First-principles data

PBEsol predicts that Rh substituting for Co (Rh_{Co}) (site 2 of 3) in Ir2Co5 (R-3m, rhombohedral) (20% Rh substitution) has a density of states within about 0.4 eV of the Fermi energy of 1.358 states/eV per atom, a spin polarization near the Fermi level of -17.88 %, a total magnetic moment per cell of 6.985 μ_B and a maximum local spin moment of 1.667 μ_B.
HSE06 predicts that a neutral Au-on-Cd antisite (Au_{Cd}) in RbAuCdS2 (Pcca, orthorhombic) (calculated in a cell of 40 atoms) has a calculated widest band gap in the vicinity of the Fermi level of 1.741 eV, a calculated HOMO-LUMO gap of 0.881 eV, a total magnetic moment per cell of 1 μ_B and a maximum local spin moment of 0.236 μ_B. In the lab, undoped RbAuCdS2 (orthorhombic) shows a band gap of 2.81 eV.
PBEsol gives SrAuP (Cmc21, orthorhombic) a unit-cell edge length a of 5.977 Å, a b-axis lattice constant of 7.665 Å, a unit-cell parameter c of 6.250 Å, a calculated density of 7.320 g/cc, an average distance from each atom to its closest neighbor of 2.614 Å and a min. internuclear distance of 2.387 Å.
HSE06 predicts that a neutral B self-interstitial (B_{i}) in Ba2Pd6BSb (C2/m, monoclinic) (relative to the pure elements, supercell of 30 atoms) (remark: doubtful: it includes the strain energy of another functional's geometry) has an energy of formation of 0.86 eV.
LDA gives P substituting for Mg (P_{Mg}) (site 1 of 2) in β-magnesium molybdate (C2/m, monoclinic) (25% P substitution) (remark: doubtful: differences from other cells or methods may come from unequal k-meshes, smearings or other settings) a maximum local spin moment of 0.297 μ_B.
PET-MAD-S 1.6 (machine-learned potential) gives a neutral vacant C site (Va_{C}) in Ti3HfCN3 (Amm2, orthorhombic) (relative to the pure elements, supercell of 32 atoms) an energy of formation of 1.59 eV.
r2SCAN gives Pd2AuZn (Fm-3m, cubic) a unit-cell edge length a of 6.253 Å, a calculated density of 12.91 g/cc, an average distance from each atom to its closest neighbor of 2.707 Å and a min. internuclear distance of 2.707 Å.
rVV10 gives Br substituting for Te (Br_{Te}) (site 2 of 5) in Sb4STe5 (Pm, monoclinic) (1 in every 20 substituted) (remark: doubtful) a substitutional energy of -0.85 eV.
HISS predicts that a neutral vacant Te site (Va_{Te}) (next to 1 Cd and 3 Zn) in Cd4Zn4S5Te3 (P3m1, trigonal) (calculated in a cell of 48 atoms) has a calculated widest band gap in the vicinity of the Fermi level of 1.064 eV and a calculated HOMO-LUMO gap of 1.064 eV.
HSE06 predicts that a (11-20)-oriented MoRu4Co surface (P-6m2, hexagonal) (d_slab = 8.1 Å) (remark: doubtful) has an E_vac − EF of 4.18 eV.
MACE-MPA-0 (machine-learned potential) predicts that V5Ge (Cmmm, orthorhombic) has a volume of 13.3 Å³ per atom.
r2SCAN+D3(BJ) gives Al substituting for Ge (next to 4 Ge and 4 Zr) in ZrAuGe2 (P4/nmm) (1 in 16) a density of states within about 0.4 eV of the Fermi energy of 0.416 states/eV per atom.